Computed values

## VNiP [Pnma]
r²SCAN results
mean on-site force constant Φ_ii of V: 163 N/m
mean on-site force constant Φ_ii of Ni: 175 N/m
mean on-site force constant Φ_ii of P: 231 N/m

## melilite-type Ba₂MgGe₂O₇
r²SCAN results
mean on-site force constant Φ_ii of Ba: 101 N/m
mean on-site force constant Φ_ii of Mg: 209 N/m
mean on-site force constant Φ_ii of Ge: 589 N/m
mean on-site force constant Φ_ii of O: 229 N/m

## Cs₂Na₂IrO₄ [C2/m]
r²SCAN results
mean on-site force constant Φ_ii of Cs: 47 N/m
mean on-site force constant Φ_ii of Na: 56 N/m
mean on-site force constant Φ_ii of Ir: 500 N/m
mean on-site force constant Φ_ii of O: 164 N/m

## Mg₄GeSi [P4/mmm]
r²SCAN results
mean on-site force constant Φ_ii of Mg: 74 N/m
mean on-site force constant Φ_ii of Ge: 112 N/m
mean on-site force constant Φ_ii of Si: 114 N/m

## TiWO₄ [P2/m]
r2SCAN+U results
mean on-site force constant Φ_ii of Ti: 275 N/m
mean on-site force constant Φ_ii of W: 425 N/m
mean on-site force constant Φ_ii of O: 211 N/m

## chalcopyrite CdGeAs₂
r2SCAN+rVV10 results
mean on-site force constant Φ_ii of Cd: 93 N/m
mean on-site force constant Φ_ii of Ge: 180 N/m
mean on-site force constant Φ_ii of As: 159 N/m

## Na₂AgAs [Cmcm]
r²SCAN results
mean on-site force constant Φ_ii of Na: 28 N/m
mean on-site force constant Φ_ii of Ag: 89 N/m
mean on-site force constant Φ_ii of As: 93 N/m

## CuScW₂O₈ [P-1]
r²SCAN results
mean on-site force constant Φ_ii of Cu: 160 N/m
mean on-site force constant Φ_ii of Sc: 175 N/m
mean on-site force constant Φ_ii of W: 754 N/m
mean on-site force constant Φ_ii of O: 258 N/m

## CuMgCoF₆ [C2/c]
r2SCAN+U results
mean on-site force constant Φ_ii of Cu: 192 N/m
mean on-site force constant Φ_ii of Mg: 198 N/m
mean on-site force constant Φ_ii of Co: 225 N/m
mean on-site force constant Φ_ii of F: 117 N/m

## BaMg₂P₂ [P-3m1]
r2SCAN+rVV10 results
mean on-site force constant Φ_ii of Ba: 74 N/m
mean on-site force constant Φ_ii of Mg: 90 N/m
mean on-site force constant Φ_ii of P: 110 N/m

## YCuIn [P-62m]
r²SCAN results
mean on-site force constant Φ_ii of Y: 97 N/m
mean on-site force constant Φ_ii of Cu: 69 N/m
mean on-site force constant Φ_ii of In: 95 N/m

## K₆Pb₂O₅ [P-1]
r²SCAN results
mean on-site force constant Φ_ii of K: 44 N/m
mean on-site force constant Φ_ii of Pb: 210 N/m
mean on-site force constant Φ_ii of O: 103 N/m

## alpha-Na₂Si₂O₅
r²SCAN results
mean on-site force constant Φ_ii of Na: 62 N/m
mean on-site force constant Φ_ii of Si: 771 N/m
mean on-site force constant Φ_ii of O: 349 N/m

## Fe2O3 [Ia-3]
r2SCAN+U results
mean on-site force constant Φ_ii of Fe: 235 N/m
mean on-site force constant Φ_ii of O: 194 N/m

## Ba₃V₂O₃S₄ [P6₃]
r²SCAN results
mean on-site force constant Φ_ii of Ba: 78 N/m
mean on-site force constant Φ_ii of V: 435 N/m
mean on-site force constant Φ_ii of O: 223 N/m
mean on-site force constant Φ_ii of S: 101 N/m

## In₃AsSe₃ [Cm]
r2SCAN+rVV10 results
mean on-site force constant Φ_ii of In: 138 N/m
mean on-site force constant Φ_ii of As: 163 N/m
mean on-site force constant Φ_ii of Se: 108 N/m

## LiCa₃SbO₆ [R-3c]
r²SCAN results
mean on-site force constant Φ_ii of Li: 40 N/m
mean on-site force constant Φ_ii of Ca: 130 N/m
mean on-site force constant Φ_ii of Sb: 668 N/m
mean on-site force constant Φ_ii of O: 184 N/m

## C₂H₆MnO₆P₂ [P-1]
r2SCAN+rVV10 results
mean on-site force constant Φ_ii of Mn: 137 N/m
mean on-site force constant Φ_ii of H: 216 N/m
mean on-site force constant Φ_ii of C: 745 N/m
mean on-site force constant Φ_ii of P: 966 N/m
mean on-site force constant Φ_ii of O: 380 N/m

## BaSr₂Mn₂Si₄O₁₄ [C2]
r2SCAN+U results
mean on-site force constant Φ_ii of Ba: 104 N/m
mean on-site force constant Φ_ii of Sr: 118 N/m
mean on-site force constant Φ_ii of Mn: 323 N/m
mean on-site force constant Φ_ii of Si: 720 N/m
mean on-site force constant Φ_ii of O: 292 N/m

## IrSbP [P2₁/c]
r²SCAN results
mean on-site force constant Φ_ii of Ir: 313 N/m
mean on-site force constant Φ_ii of Sb: 215 N/m
mean on-site force constant Φ_ii of P: 241 N/m

## In2W3O12 [Pbcn]
r²SCAN results
mean on-site force constant Φ_ii of In: 271 N/m
mean on-site force constant Φ_ii of W: 1104 N/m
mean on-site force constant Φ_ii of O: 294 N/m

## RbHB₂P₂O₉ [P2₁/c]
r²SCAN results
mean on-site force constant Φ_ii of Rb: 23 N/m
mean on-site force constant Φ_ii of H: 135 N/m
mean on-site force constant Φ_ii of B: 499 N/m
mean on-site force constant Φ_ii of P: 1072 N/m
mean on-site force constant Φ_ii of O: 424 N/m

## K₄BeP₂ [R-3m]
r2SCAN+rVV10 results
mean on-site force constant Φ_ii of K: 28 N/m
mean on-site force constant Φ_ii of Be: 158 N/m
mean on-site force constant Φ_ii of P: 104 N/m

## Li₂BaSiSe₄ [I-42m]
r2SCAN+rVV10 results
mean on-site force constant Φ_ii of Li: 33 N/m
mean on-site force constant Φ_ii of Ba: 73 N/m
mean on-site force constant Φ_ii of Si: 255 N/m
mean on-site force constant Φ_ii of Se: 113 N/m

## CuMnTe4O10 [P42/nbc]
r2SCAN+U results
mean on-site force constant Φ_ii of Cu: 178 N/m
mean on-site force constant Φ_ii of Mn: 121 N/m
mean on-site force constant Φ_ii of Te: 424 N/m
mean on-site force constant Φ_ii of O: 208 N/m

## YMn2Ge2 [I4/mmm]
r²SCAN results
mean on-site force constant Φ_ii of Y: 77 N/m
mean on-site force constant Φ_ii of Mn: 123 N/m
mean on-site force constant Φ_ii of Ge: 144 N/m

## Ti₃V₂O₉ [C2/c]
r2SCAN+U results
mean on-site force constant Φ_ii of Ti: 295 N/m
mean on-site force constant Φ_ii of V: 288 N/m
mean on-site force constant Φ_ii of O: 208 N/m

## Ba₂La₂ZnW₂O₁₂ [R-3]
r²SCAN results
mean on-site force constant Φ_ii of Ba: 106 N/m
mean on-site force constant Φ_ii of La: 163 N/m
mean on-site force constant Φ_ii of Zn: 125 N/m
mean on-site force constant Φ_ii of W: 661 N/m
mean on-site force constant Φ_ii of O: 196 N/m

## PdGaCrO₆ [P4₂nm]
r²SCAN results
mean on-site force constant Φ_ii of Pd: 590 N/m
mean on-site force constant Φ_ii of Ga: 249 N/m
mean on-site force constant Φ_ii of Cr: 347 N/m
mean on-site force constant Φ_ii of O: 245 N/m

## PrCuS2 [P21/c]
r²SCAN results
mean on-site force constant Φ_ii of Pr: 127 N/m
mean on-site force constant Φ_ii of Cu: 52 N/m
mean on-site force constant Φ_ii of S: 112 N/m

## TlSmTe₂ [R-3m]
r2SCAN+rVV10 results
mean on-site force constant Φ_ii of Tl: 25 N/m
mean on-site force constant Φ_ii of Sm: 92 N/m
mean on-site force constant Φ_ii of Te: 70 N/m

## BiSbTe [Pnma]
r2SCAN+rVV10 results
mean on-site force constant Φ_ii of Bi: 73 N/m
mean on-site force constant Φ_ii of Sb: 99 N/m
mean on-site force constant Φ_ii of Te: 64 N/m